Relaxed structures from a DFT study of an adlayer of CH3C on Ir(100)

They can include metastable forms and reference structures, such as a clean host or a free molecule. Learned potentials proposed many of the starting structures, and made any amorphous part.

A slab (C2H3Ir80), relaxed in rev-vdW-DF2 with the first 48 atoms held:
85
Lattice="10.9144 0 0 0 10.9144 0 0 0 25" pbc="T T F"
Ir 0 0 6
Ir 2.729 0 6
Ir 5.457 0 6
Ir 8.186 0 6
Ir 0 2.729 6
Ir 2.729 2.729 6
Ir 5.457 2.729 6
Ir 8.186 2.729 6
Ir 0 5.457 6
Ir 2.729 5.457 6
Ir 5.457 5.457 6
Ir 8.186 5.457 6
Ir 0 8.186 6
Ir 2.729 8.186 6
Ir 5.457 8.186 6
Ir 8.186 8.186 6
Ir 1.364 1.364 7.929
Ir 4.093 1.364 7.929
Ir 6.822 1.364 7.929
Ir 9.55 1.364 7.929
Ir 1.364 4.093 7.929
Ir 4.093 4.093 7.929
Ir 6.822 4.093 7.929
Ir 9.55 4.093 7.929
Ir 1.364 6.822 7.929
Ir 4.093 6.822 7.929
Ir 6.822 6.822 7.929
Ir 9.55 6.822 7.929
Ir 1.364 9.55 7.929
Ir 4.093 9.55 7.929
Ir 6.822 9.55 7.929
Ir 9.55 9.55 7.929
Ir 0 0 9.859
Ir 2.729 0 9.859
Ir 5.457 0 9.859
Ir 8.186 0 9.859
Ir 0 2.729 9.859
Ir 2.729 2.729 9.859
Ir 5.457 2.729 9.859
Ir 8.186 2.729 9.859
Ir 0 5.457 9.859
Ir 2.729 5.457 9.859
Ir 5.457 5.457 9.859
Ir 8.186 5.457 9.859
Ir 0 8.186 9.859
Ir 2.729 8.186 9.859
Ir 5.457 8.186 9.859
Ir 8.186 8.186 9.859
Ir 1.364 1.361 11.825
Ir 4.088 1.369 11.816
Ir 6.822 1.368 11.816
Ir 9.555 1.37 11.816
Ir 1.364 4.093 11.815
Ir 4.096 4.093 11.825
Ir 6.822 4.093 11.83
Ir 9.546 4.093 11.826
Ir 1.364 6.825 11.826
Ir 4.088 6.816 11.816
Ir 6.822 6.819 11.817
Ir 9.556 6.816 11.815
Ir 4.089 9.549 11.816
Ir 9.553 9.55 11.817
Ir 1.363 9.55 11.83
Ir 6.821 9.55 11.763
Ir 2.736 0.001 13.639
Ir 10.906 0.001 13.639
Ir 0 2.729 13.641
Ir 2.728 2.729 13.641
Ir 5.456 2.721 13.639
Ir 8.187 2.721 13.639
Ir 0 5.457 13.641
Ir 2.729 5.457 13.641
Ir 5.456 5.465 13.639
Ir 8.187 5.466 13.639
Ir 2.736 8.184 13.639
Ir 10.906 8.185 13.639
Ir 5.48 8.21 13.681
Ir 8.16 8.211 13.684
Ir 5.479 10.892 13.679
Ir 8.161 10.891 13.683
C 6.83 9.551 14.749
C 6.817 9.555 16.263
H 6.255 10.421 16.648
H 6.344 8.64 16.652
H 7.843 9.607 16.662

A slab (C2H3Ir80), relaxed in rev-vdW-DF2 with the first 48 atoms held:
85
Lattice="10.9144 0 0 0 10.9144 0 0 0 25" pbc="T T F"
Ir 0 0 6
Ir 2.729 0 6
Ir 5.457 0 6
Ir 8.186 0 6
Ir 0 2.729 6
Ir 2.729 2.729 6
Ir 5.457 2.729 6
Ir 8.186 2.729 6
Ir 0 5.457 6
Ir 2.729 5.457 6
Ir 5.457 5.457 6
Ir 8.186 5.457 6
Ir 0 8.186 6
Ir 2.729 8.186 6
Ir 5.457 8.186 6
Ir 8.186 8.186 6
Ir 1.364 1.364 7.929
Ir 4.093 1.364 7.929
Ir 6.822 1.364 7.929
Ir 9.55 1.364 7.929
Ir 1.364 4.093 7.929
Ir 4.093 4.093 7.929
Ir 6.822 4.093 7.929
Ir 9.55 4.093 7.929
Ir 1.364 6.822 7.929
Ir 4.093 6.822 7.929
Ir 6.822 6.822 7.929
Ir 9.55 6.822 7.929
Ir 1.364 9.55 7.929
Ir 4.093 9.55 7.929
Ir 6.822 9.55 7.929
Ir 9.55 9.55 7.929
Ir 0 0 9.859
Ir 2.729 0 9.859
Ir 5.457 0 9.859
Ir 8.186 0 9.859
Ir 0 2.729 9.859
Ir 2.729 2.729 9.859
Ir 5.457 2.729 9.859
Ir 8.186 2.729 9.859
Ir 0 5.457 9.859
Ir 2.729 5.457 9.859
Ir 5.457 5.457 9.859
Ir 8.186 5.457 9.859
Ir 0 8.186 9.859
Ir 2.729 8.186 9.859
Ir 5.457 8.186 9.859
Ir 8.186 8.186 9.859
Ir 1.364 1.359 11.828
Ir 4.092 1.361 11.823
Ir 6.822 1.373 11.826
Ir 9.551 1.361 11.823
Ir 1.364 4.091 11.817
Ir 4.09 4.091 11.813
Ir 6.822 4.097 11.814
Ir 9.553 4.091 11.813
Ir 1.364 6.823 11.816
Ir 4.09 6.825 11.813
Ir 6.822 6.824 11.816
Ir 9.553 6.825 11.813
Ir 6.822 9.546 11.823
Ir 1.364 9.556 11.825
Ir 4.09 9.55 11.816
Ir 9.553 9.55 11.816
Ir 0.001 2.731 13.639
Ir 2.728 2.732 13.639
Ir 5.448 2.757 13.639
Ir 8.195 2.757 13.639
Ir 2.731 5.458 13.635
Ir 5.456 5.46 13.635
Ir 8.187 5.46 13.635
Ir 10.912 5.458 13.635
Ir 0.001 8.184 13.639
Ir 2.728 8.184 13.639
Ir 5.449 8.171 13.637
Ir 8.194 8.171 13.637
Ir 2.74 10.912 13.644
Ir 10.903 10.912 13.644
Ir 5.447 0.004 13.752
Ir 8.196 0.004 13.752
C 6.822 0.175 15.106
C 6.822 0.303 16.577
H 5.925 0.829 16.938
H 7.729 0.808 16.941
H 6.809 10.197 17

A slab (C2H3Ir80), relaxed in rev-vdW-DF2 with the first 48 atoms held:
85
Lattice="10.9144 0 0 0 10.9144 0 0 0 25" pbc="T T F"
Ir 0 0 6
Ir 2.729 0 6
Ir 5.457 0 6
Ir 8.186 0 6
Ir 0 2.729 6
Ir 2.729 2.729 6
Ir 5.457 2.729 6
Ir 8.186 2.729 6
Ir 0 5.457 6
Ir 2.729 5.457 6
Ir 5.457 5.457 6
Ir 8.186 5.457 6
Ir 0 8.186 6
Ir 2.729 8.186 6
Ir 5.457 8.186 6
Ir 8.186 8.186 6
Ir 1.364 1.364 7.929
Ir 4.093 1.364 7.929
Ir 6.822 1.364 7.929
Ir 9.55 1.364 7.929
Ir 1.364 4.093 7.929
Ir 4.093 4.093 7.929
Ir 6.822 4.093 7.929
Ir 9.55 4.093 7.929
Ir 1.364 6.822 7.929
Ir 4.093 6.822 7.929
Ir 6.822 6.822 7.929
Ir 9.55 6.822 7.929
Ir 1.364 9.55 7.929
Ir 4.093 9.55 7.929
Ir 6.822 9.55 7.929
Ir 9.55 9.55 7.929
Ir 0 0 9.859
Ir 2.729 0 9.859
Ir 5.457 0 9.859
Ir 8.186 0 9.859
Ir 0 2.729 9.859
Ir 2.729 2.729 9.859
Ir 5.457 2.729 9.859
Ir 8.186 2.729 9.859
Ir 0 5.457 9.859
Ir 2.729 5.457 9.859
Ir 5.457 5.457 9.859
Ir 8.186 5.457 9.859
Ir 0 8.186 9.859
Ir 2.729 8.186 9.859
Ir 5.457 8.186 9.859
Ir 8.186 8.186 9.859
Ir 1.367 1.368 11.813
Ir 4.093 1.366 11.816
Ir 6.818 1.368 11.813
Ir 9.55 1.367 11.816
Ir 1.367 4.093 11.817
Ir 4.093 4.098 11.825
Ir 6.818 4.093 11.817
Ir 9.55 4.089 11.824
Ir 1.365 6.818 11.822
Ir 4.093 6.816 11.827
Ir 6.82 6.818 11.822
Ir 9.55 6.829 11.826
Ir 1.367 9.548 11.813
Ir 4.093 9.548 11.817
Ir 6.818 9.548 11.813
Ir 9.55 9.553 11.814
Ir 0.001 0.003 13.635
Ir 2.726 0.001 13.635
Ir 5.46 0.001 13.635
Ir 8.185 0.003 13.635
Ir 0.008 2.713 13.637
Ir 2.729 2.727 13.639
Ir 5.457 2.727 13.639
Ir 8.178 2.713 13.637
Ir 2.717 5.455 13.644
Ir 5.469 5.455 13.644
Ir 0.009 8.213 13.639
Ir 2.729 8.189 13.639
Ir 5.456 8.189 13.639
Ir 8.177 8.213 13.639
Ir 0.01 5.46 13.753
Ir 8.176 5.46 13.753
C 9.55 5.617 15.108
C 9.55 5.732 16.579
H 10.462 6.226 16.948
H 8.658 6.263 16.943
H 9.527 4.708 16.995

A slab (C8H12Ir80), relaxed in rev-vdW-DF2 with the first 48 atoms held:
100
Lattice="10.9144 0 0 0 10.9144 0 0 0 25" pbc="T T F"
Ir 0 0 6
Ir 2.729 0 6
Ir 5.457 0 6
Ir 8.186 0 6
Ir 0 2.729 6
Ir 2.729 2.729 6
Ir 5.457 2.729 6
Ir 8.186 2.729 6
Ir 0 5.457 6
Ir 2.729 5.457 6
Ir 5.457 5.457 6
Ir 8.186 5.457 6
Ir 0 8.186 6
Ir 2.729 8.186 6
Ir 5.457 8.186 6
Ir 8.186 8.186 6
Ir 1.364 1.364 7.929
Ir 4.093 1.364 7.929
Ir 6.822 1.364 7.929
Ir 9.55 1.364 7.929
Ir 1.364 4.093 7.929
Ir 4.093 4.093 7.929
Ir 6.822 4.093 7.929
Ir 9.55 4.093 7.929
Ir 1.364 6.822 7.929
Ir 4.093 6.822 7.929
Ir 6.822 6.822 7.929
Ir 9.55 6.822 7.929
Ir 1.364 9.55 7.929
Ir 4.093 9.55 7.929
Ir 6.822 9.55 7.929
Ir 9.55 9.55 7.929
Ir 0 0 9.859
Ir 2.729 0 9.859
Ir 5.457 0 9.859
Ir 8.186 0 9.859
Ir 0 2.729 9.859
Ir 2.729 2.729 9.859
Ir 5.457 2.729 9.859
Ir 8.186 2.729 9.859
Ir 0 5.457 9.859
Ir 2.729 5.457 9.859
Ir 5.457 5.457 9.859
Ir 8.186 5.457 9.859
Ir 0 8.186 9.859
Ir 2.729 8.186 9.859
Ir 5.457 8.186 9.859
Ir 8.186 8.186 9.859
Ir 1.365 1.359 11.816
Ir 4.093 1.37 11.816
Ir 6.822 1.359 11.816
Ir 9.551 1.37 11.816
Ir 1.363 4.093 11.817
Ir 4.092 4.094 11.77
Ir 6.821 4.092 11.816
Ir 9.549 4.093 11.77
Ir 1.365 6.827 11.816
Ir 4.094 6.817 11.816
Ir 6.822 6.826 11.817
Ir 9.55 6.817 11.816
Ir 6.821 9.549 11.77
Ir 1.363 9.55 11.77
Ir 4.092 9.551 11.816
Ir 9.549 9.55 11.816
Ir 2.755 2.75 13.677
Ir 5.43 2.749 13.678
Ir 8.21 2.748 13.676
Ir 10.887 2.75 13.678
Ir 2.754 5.439 13.675
Ir 5.43 5.438 13.676
Ir 8.211 5.438 13.675
Ir 10.887 5.438 13.677
Ir 0.026 8.206 13.677
Ir 2.701 8.207 13.678
Ir 5.482 8.205 13.675
Ir 8.159 8.205 13.676
Ir 0.025 10.896 13.675
Ir 2.702 10.896 13.676
Ir 5.483 10.894 13.677
Ir 8.158 10.894 13.678
C 4.095 4.084 14.755
C 9.559 4.089 14.755
C 1.371 9.544 14.755
C 6.824 9.56 14.755
C 4.093 4.089 16.27
C 9.552 4.091 16.27
C 1.365 9.549 16.27
C 6.822 9.554 16.27
H 4.025 3.062 16.664
H 9.156 3.139 16.66
H 10.572 4.226 16.665
H 5.017 4.547 16.66
H 3.237 4.664 16.658
H 8.923 4.909 16.657
H 1.122 8.548 16.663
H 5.992 8.94 16.657
H 7.765 9.139 16.661
H 2.352 9.842 16.663
H 0.618 10.26 16.656
H 6.706 10.576 16.664

A slab (C8H12Ir80), relaxed in rev-vdW-DF2 with the first 48 atoms held:
100
Lattice="10.9144 0 0 0 10.9144 0 0 0 25" pbc="T T F"
Ir 0 0 6
Ir 2.729 0 6
Ir 5.457 0 6
Ir 8.186 0 6
Ir 0 2.729 6
Ir 2.729 2.729 6
Ir 5.457 2.729 6
Ir 8.186 2.729 6
Ir 0 5.457 6
Ir 2.729 5.457 6
Ir 5.457 5.457 6
Ir 8.186 5.457 6
Ir 0 8.186 6
Ir 2.729 8.186 6
Ir 5.457 8.186 6
Ir 8.186 8.186 6
Ir 1.364 1.364 7.929
Ir 4.093 1.364 7.929
Ir 6.822 1.364 7.929
Ir 9.55 1.364 7.929
Ir 1.364 4.093 7.929
Ir 4.093 4.093 7.929
Ir 6.822 4.093 7.929
Ir 9.55 4.093 7.929
Ir 1.364 6.822 7.929
Ir 4.093 6.822 7.929
Ir 6.822 6.822 7.929
Ir 9.55 6.822 7.929
Ir 1.364 9.55 7.929
Ir 4.093 9.55 7.929
Ir 6.822 9.55 7.929
Ir 9.55 9.55 7.929
Ir 0 0 9.859
Ir 2.729 0 9.859
Ir 5.457 0 9.859
Ir 8.186 0 9.859
Ir 0 2.729 9.859
Ir 2.729 2.729 9.859
Ir 5.457 2.729 9.859
Ir 8.186 2.729 9.859
Ir 0 5.457 9.859
Ir 2.729 5.457 9.859
Ir 5.457 5.457 9.859
Ir 8.186 5.457 9.859
Ir 0 8.186 9.859
Ir 2.729 8.186 9.859
Ir 5.457 8.186 9.859
Ir 8.186 8.186 9.859
Ir 1.364 1.355 11.826
Ir 4.089 1.368 11.763
Ir 6.825 1.367 11.806
Ir 9.559 1.364 11.826
Ir 1.367 4.09 11.805
Ir 4.102 4.093 11.826
Ir 6.821 4.102 11.826
Ir 9.547 4.089 11.763
Ir 1.368 6.825 11.763
Ir 4.093 6.812 11.826
Ir 6.812 6.821 11.826
Ir 9.547 6.825 11.806
Ir 4.09 9.547 11.805
Ir 6.825 9.547 11.763
Ir 1.355 9.55 11.826
Ir 9.55 9.559 11.826
Ir 0 0 13.64
Ir 5.457 5.457 13.64
Ir 2.771 0.025 13.677
Ir 5.457 0 13.746
Ir 2.747 2.71 13.671
Ir 5.432 2.687 13.677
Ir 8.204 2.747 13.671
Ir 10.889 2.771 13.677
Ir 8.228 5.432 13.677
Ir 0 5.457 13.746
Ir 2.687 5.483 13.677
Ir 0.025 8.144 13.677
Ir 2.71 8.167 13.671
Ir 5.483 8.228 13.677
Ir 8.167 8.204 13.671
Ir 8.144 10.889 13.677
C 4.096 1.359 14.762
C 9.555 4.096 14.762
C 1.36 6.817 14.762
C 6.817 9.554 14.762
C 4.076 1.38 16.277
C 9.535 4.076 16.277
C 1.38 6.837 16.277
C 6.837 9.534 16.277
H 3.331 2.1 16.65
H 8.814 3.331 16.65
H 7.558 8.789 16.65
H 3.821 0.385 16.677
H 5.062 1.671 16.676
H 10.529 3.82 16.677
H 9.244 5.061 16.677
H 1.669 5.851 16.676
H 0.386 7.095 16.677
H 2.102 7.58 16.65
H 5.843 9.276 16.677
H 7.126 10.519 16.676

A slab (C8H12Ir80), relaxed in rev-vdW-DF2 with the first 48 atoms held:
100
Lattice="10.9144 0 0 0 10.9144 0 0 0 25" pbc="T T F"
Ir 0 0 6
Ir 2.729 0 6
Ir 5.457 0 6
Ir 8.186 0 6
Ir 0 2.729 6
Ir 2.729 2.729 6
Ir 5.457 2.729 6
Ir 8.186 2.729 6
Ir 0 5.457 6
Ir 2.729 5.457 6
Ir 5.457 5.457 6
Ir 8.186 5.457 6
Ir 0 8.186 6
Ir 2.729 8.186 6
Ir 5.457 8.186 6
Ir 8.186 8.186 6
Ir 1.364 1.364 7.929
Ir 4.093 1.364 7.929
Ir 6.822 1.364 7.929
Ir 9.55 1.364 7.929
Ir 1.364 4.093 7.929
Ir 4.093 4.093 7.929
Ir 6.822 4.093 7.929
Ir 9.55 4.093 7.929
Ir 1.364 6.822 7.929
Ir 4.093 6.822 7.929
Ir 6.822 6.822 7.929
Ir 9.55 6.822 7.929
Ir 1.364 9.55 7.929
Ir 4.093 9.55 7.929
Ir 6.822 9.55 7.929
Ir 9.55 9.55 7.929
Ir 0 0 9.859
Ir 2.729 0 9.859
Ir 5.457 0 9.859
Ir 8.186 0 9.859
Ir 0 2.729 9.859
Ir 2.729 2.729 9.859
Ir 5.457 2.729 9.859
Ir 8.186 2.729 9.859
Ir 0 5.457 9.859
Ir 2.729 5.457 9.859
Ir 5.457 5.457 9.859
Ir 8.186 5.457 9.859
Ir 0 8.186 9.859
Ir 2.729 8.186 9.859
Ir 5.457 8.186 9.859
Ir 8.186 8.186 9.859
Ir 1.364 1.365 11.811
Ir 4.098 1.368 11.817
Ir 6.825 1.372 11.824
Ir 9.55 1.359 11.763
Ir 1.367 4.093 11.759
Ir 4.096 4.093 11.836
Ir 6.807 4.093 11.831
Ir 9.546 4.093 11.803
Ir 1.364 6.821 11.811
Ir 4.098 6.817 11.817
Ir 6.824 6.814 11.825
Ir 9.55 6.827 11.763
Ir 4.09 9.55 11.769
Ir 1.365 9.55 11.817
Ir 6.822 9.55 11.81
Ir 9.556 9.55 11.825
Ir 5.459 2.723 13.64
Ir 5.459 5.463 13.64
Ir 8.205 0.022 13.671
Ir 10.894 0.043 13.678
Ir 0.003 2.739 13.741
Ir 2.689 2.749 13.674
Ir 8.228 2.703 13.676
Ir 0.003 5.447 13.741
Ir 2.689 5.436 13.675
Ir 8.228 5.483 13.676
Ir 10.893 8.143 13.678
Ir 2.75 8.209 13.677
Ir 5.436 8.213 13.676
Ir 8.205 8.163 13.671
Ir 2.75 10.89 13.678
Ir 5.435 10.887 13.677
C 9.557 1.367 14.762
C 1.356 4.093 14.769
C 9.557 6.82 14.762
C 4.08 9.556 14.755
C 9.533 1.345 16.277
C 1.401 4.093 16.284
C 9.533 6.84 16.277
C 4.087 9.554 16.269
H 8.848 0.566 16.648
H 8.861 7.631 16.648
H 10.538 1.139 16.681
H 9.191 2.315 16.676
H 1.931 3.203 16.66
H 0.382 4.09 16.706
H 1.926 4.986 16.66
H 9.175 5.877 16.675
H 10.541 7.029 16.681
H 4.749 8.762 16.656
H 3.074 9.377 16.663
H 4.445 10.52 16.659

A slab (C8H12Ir80), relaxed in rev-vdW-DF2 with the first 48 atoms held:
100
Lattice="10.9144 0 0 0 10.9144 0 0 0 25" pbc="T T F"
Ir 0 0 6
Ir 2.729 0 6
Ir 5.457 0 6
Ir 8.186 0 6
Ir 0 2.729 6
Ir 2.729 2.729 6
Ir 5.457 2.729 6
Ir 8.186 2.729 6
Ir 0 5.457 6
Ir 2.729 5.457 6
Ir 5.457 5.457 6
Ir 8.186 5.457 6
Ir 0 8.186 6
Ir 2.729 8.186 6
Ir 5.457 8.186 6
Ir 8.186 8.186 6
Ir 1.364 1.364 7.929
Ir 4.093 1.364 7.929
Ir 6.822 1.364 7.929
Ir 9.55 1.364 7.929
Ir 1.364 4.093 7.929
Ir 4.093 4.093 7.929
Ir 6.822 4.093 7.929
Ir 9.55 4.093 7.929
Ir 1.364 6.822 7.929
Ir 4.093 6.822 7.929
Ir 6.822 6.822 7.929
Ir 9.55 6.822 7.929
Ir 1.364 9.55 7.929
Ir 4.093 9.55 7.929
Ir 6.822 9.55 7.929
Ir 9.55 9.55 7.929
Ir 0 0 9.859
Ir 2.729 0 9.859
Ir 5.457 0 9.859
Ir 8.186 0 9.859
Ir 0 2.729 9.859
Ir 2.729 2.729 9.859
Ir 5.457 2.729 9.859
Ir 8.186 2.729 9.859
Ir 0 5.457 9.859
Ir 2.729 5.457 9.859
Ir 5.457 5.457 9.859
Ir 8.186 5.457 9.859
Ir 0 8.186 9.859
Ir 2.729 8.186 9.859
Ir 5.457 8.186 9.859
Ir 8.186 8.186 9.859
Ir 1.364 1.359 11.763
Ir 4.092 1.365 11.811
Ir 6.826 1.368 11.817
Ir 9.553 1.372 11.824
Ir 1.36 4.093 11.803
Ir 4.096 4.093 11.759
Ir 6.825 4.093 11.835
Ir 9.536 4.093 11.831
Ir 1.364 6.827 11.763
Ir 4.093 6.821 11.811
Ir 6.826 6.817 11.817
Ir 9.553 6.814 11.825
Ir 6.819 9.55 11.769
Ir 1.371 9.55 11.825
Ir 4.094 9.55 11.817
Ir 9.55 9.55 11.81
Ir 8.187 2.723 13.64
Ir 8.188 5.463 13.64
Ir 0.019 0.022 13.671
Ir 2.708 0.043 13.678
Ir 0.042 2.702 13.676
Ir 2.732 2.739 13.741
Ir 5.417 2.749 13.674
Ir 2.732 5.447 13.741
Ir 5.417 5.436 13.674
Ir 0.042 5.483 13.676
Ir 2.708 8.143 13.678
Ir 0.02 8.163 13.671
Ir 5.478 8.209 13.676
Ir 8.164 8.213 13.676
Ir 5.479 10.89 13.678
Ir 8.164 10.886 13.678
C 1.371 1.367 14.762
C 4.084 4.094 14.769
C 1.371 6.818 14.762
C 6.809 9.556 14.755
C 1.347 1.346 16.277
C 4.128 4.095 16.284
C 1.348 6.838 16.277
C 6.816 9.553 16.269
H 0.663 0.567 16.648
H 0.652 7.607 16.649
H 2.352 1.141 16.681
H 1.004 2.316 16.675
H 4.654 3.204 16.662
H 3.109 4.097 16.706
H 4.657 4.986 16.66
H 1.022 5.863 16.676
H 2.35 7.06 16.68
H 7.494 8.775 16.656
H 5.806 9.355 16.663
H 7.153 10.527 16.66

A slab (C12H18Ir80), relaxed in rev-vdW-DF2 with the first 48 atoms held:
110
Lattice="10.9144 0 0 0 10.9144 0 0 0 25" pbc="T T F"
Ir 0 0 6
Ir 2.729 0 6
Ir 5.457 0 6
Ir 8.186 0 6
Ir 0 2.729 6
Ir 2.729 2.729 6
Ir 5.457 2.729 6
Ir 8.186 2.729 6
Ir 0 5.457 6
Ir 2.729 5.457 6
Ir 5.457 5.457 6
Ir 8.186 5.457 6
Ir 0 8.186 6
Ir 2.729 8.186 6
Ir 5.457 8.186 6
Ir 8.186 8.186 6
Ir 1.364 1.364 7.929
Ir 4.093 1.364 7.929
Ir 6.822 1.364 7.929
Ir 9.55 1.364 7.929
Ir 1.364 4.093 7.929
Ir 4.093 4.093 7.929
Ir 6.822 4.093 7.929
Ir 9.55 4.093 7.929
Ir 1.364 6.822 7.929
Ir 4.093 6.822 7.929
Ir 6.822 6.822 7.929
Ir 9.55 6.822 7.929
Ir 1.364 9.55 7.929
Ir 4.093 9.55 7.929
Ir 6.822 9.55 7.929
Ir 9.55 9.55 7.929
Ir 0 0 9.859
Ir 2.729 0 9.859
Ir 5.457 0 9.859
Ir 8.186 0 9.859
Ir 0 2.729 9.859
Ir 2.729 2.729 9.859
Ir 5.457 2.729 9.859
Ir 8.186 2.729 9.859
Ir 0 5.457 9.859
Ir 2.729 5.457 9.859
Ir 5.457 5.457 9.859
Ir 8.186 5.457 9.859
Ir 0 8.186 9.859
Ir 2.729 8.186 9.859
Ir 5.457 8.186 9.859
Ir 8.186 8.186 9.859
Ir 1.363 1.363 11.756
Ir 4.093 1.364 11.804
Ir 6.823 1.366 11.756
Ir 9.55 1.364 11.838
Ir 1.364 4.093 11.816
Ir 4.093 4.093 11.756
Ir 6.822 4.093 11.817
Ir 9.551 4.093 11.821
Ir 1.363 6.823 11.758
Ir 4.093 6.821 11.805
Ir 6.822 6.82 11.758
Ir 9.55 6.821 11.838
Ir 9.549 9.55 11.821
Ir 1.364 9.55 11.817
Ir 4.093 9.55 11.756
Ir 6.822 9.55 11.816
Ir 0.043 0.025 13.672
Ir 2.739 0.002 13.733
Ir 5.443 0 13.731
Ir 8.141 0.023 13.671
Ir 0.044 2.705 13.671
Ir 2.743 2.728 13.731
Ir 5.447 2.726 13.733
Ir 8.143 2.704 13.672
Ir 0.044 5.48 13.671
Ir 2.743 5.457 13.732
Ir 5.447 5.459 13.733
Ir 8.143 5.481 13.672
Ir 0.042 8.161 13.672
Ir 2.739 8.183 13.733
Ir 5.443 8.185 13.732
Ir 8.142 8.162 13.671
C 1.368 1.358 14.769
C 6.817 1.37 14.769
C 4.076 4.087 14.783
C 1.37 6.823 14.769
C 6.816 6.819 14.769
C 4.11 9.556 14.783
C 1.316 1.359 16.285
C 6.87 1.367 16.285
C 4.056 4.079 16.3
C 1.318 6.816 16.284
C 6.868 6.825 16.284
C 4.13 9.563 16.3
H 0.964 0.387 16.666
H 7.556 0.586 16.651
H 5.874 1.171 16.715
H 2.311 1.558 16.716
H 0.626 2.138 16.652
H 7.225 2.338 16.668
H 4.466 3.135 16.695
H 3.027 4.188 16.68
H 4.662 4.903 16.711
H 7.307 5.888 16.666
H 0.704 5.976 16.651
H 2.328 6.71 16.714
H 5.858 6.934 16.714
H 7.485 7.662 16.652
H 0.875 7.75 16.667
H 3.522 8.742 16.711
H 5.159 9.45 16.679
H 3.725 10.509 16.696

A slab (C12H18Ir80), relaxed in rev-vdW-DF2 with the first 48 atoms held:
110
Lattice="10.9144 0 0 0 10.9144 0 0 0 25" pbc="T T F"
Ir 0 0 6
Ir 2.729 0 6
Ir 5.457 0 6
Ir 8.186 0 6
Ir 0 2.729 6
Ir 2.729 2.729 6
Ir 5.457 2.729 6
Ir 8.186 2.729 6
Ir 0 5.457 6
Ir 2.729 5.457 6
Ir 5.457 5.457 6
Ir 8.186 5.457 6
Ir 0 8.186 6
Ir 2.729 8.186 6
Ir 5.457 8.186 6
Ir 8.186 8.186 6
Ir 1.364 1.364 7.929
Ir 4.093 1.364 7.929
Ir 6.822 1.364 7.929
Ir 9.55 1.364 7.929
Ir 1.364 4.093 7.929
Ir 4.093 4.093 7.929
Ir 6.822 4.093 7.929
Ir 9.55 4.093 7.929
Ir 1.364 6.822 7.929
Ir 4.093 6.822 7.929
Ir 6.822 6.822 7.929
Ir 9.55 6.822 7.929
Ir 1.364 9.55 7.929
Ir 4.093 9.55 7.929
Ir 6.822 9.55 7.929
Ir 9.55 9.55 7.929
Ir 0 0 9.859
Ir 2.729 0 9.859
Ir 5.457 0 9.859
Ir 8.186 0 9.859
Ir 0 2.729 9.859
Ir 2.729 2.729 9.859
Ir 5.457 2.729 9.859
Ir 8.186 2.729 9.859
Ir 0 5.457 9.859
Ir 2.729 5.457 9.859
Ir 5.457 5.457 9.859
Ir 8.186 5.457 9.859
Ir 0 8.186 9.859
Ir 2.729 8.186 9.859
Ir 5.457 8.186 9.859
Ir 8.186 8.186 9.859
Ir 1.364 1.365 11.755
Ir 4.093 1.372 11.821
Ir 6.824 1.367 11.755
Ir 9.55 1.355 11.82
Ir 1.373 4.093 11.82
Ir 4.093 4.09 11.826
Ir 6.814 4.093 11.821
Ir 9.551 4.094 11.756
Ir 1.367 6.824 11.755
Ir 4.093 6.813 11.82
Ir 6.821 6.822 11.755
Ir 9.55 6.829 11.821
Ir 6.83 9.55 11.82
Ir 9.55 9.547 11.826
Ir 1.356 9.55 11.821
Ir 4.093 9.552 11.756
Ir 0.042 0.041 13.678
Ir 8.144 0.04 13.678
Ir 2.689 2.687 13.678
Ir 5.497 2.686 13.678
Ir 8.196 2.737 13.726
Ir 10.904 2.737 13.726
Ir 8.196 5.445 13.726
Ir 10.903 5.444 13.724
Ir 2.687 5.497 13.678
Ir 5.499 5.498 13.678
Ir 0.04 8.143 13.678
Ir 8.146 8.145 13.678
Ir 2.739 8.194 13.726
Ir 5.446 8.194 13.725
Ir 2.739 10.902 13.726
Ir 5.446 10.902 13.724
C 1.352 1.357 14.77
C 6.837 1.367 14.769
C 9.559 4.11 14.775
C 1.379 6.824 14.769
C 6.809 6.814 14.77
C 4.101 9.567 14.775
C 1.344 1.354 16.286
C 6.848 1.373 16.286
C 9.572 4.133 16.293
C 1.391 6.83 16.285
C 6.801 6.811 16.287
C 4.113 9.59 16.293
H 1.714 0.394 16.682
H 6.257 0.538 16.692
H 7.877 1.27 16.67
H 0.322 1.499 16.673
H 1.984 2.159 16.685
H 6.422 2.312 16.677
H 8.764 3.51 16.709
H 10.53 3.755 16.685
H 9.436 5.16 16.669
H 7.172 5.852 16.682
H 0.798 5.996 16.692
H 2.419 6.727 16.669
H 5.778 6.953 16.673
H 7.439 7.618 16.686
H 0.966 7.77 16.677
H 3.305 8.968 16.708
H 5.071 9.211 16.685
H 3.977 10.617 16.669
